AlMe2Cl adsorbed on fluorinated MgO(111), with 13.1 bridging F per nm², coverage 1.09 per nm², intact by r2SCAN+rVV10 -> shortest bond from adsorbate Al to surface F 2.35 Å, largest change in Al-Cl bond length on adsorption 0.017 Å